Computed values

Calculations on As3B4In4N4P [P3m1] with PET-OMat-S (machine-learned potential) yield an average volume per atom of 15.0 A^3/atom.
With PBEsol, we obtain for ordered Mg0.375Cd0.25Zn0.375S [Cmm2] an average volume per atom of 21.8 A^3/atom.
Calculations on ordered In0.5Ga0.5N [Pmn2_1] with PET-OMat-S (machine-learned potential) yield an average volume per atom of 13.8 A^3/atom.
With PBEsol+D3(BJ), we obtain for ordered Sn0.5Si0.25Ge0.25O2 [Pmmm] an average volume per atom of 10.6 A^3/atom.